Calculated properties

B₆Y (Pm3̄m, No. 221), uniaxial strain ε = +1% along [111] | GGA-PBEsol | average DOS within approximately ±0.2 eV of the Fermi level 0.121 states/eV per atom | energy relative to the unstrained structure 0.265 meV/atom | uniaxial normal stress (compression negative) 0.903 GPa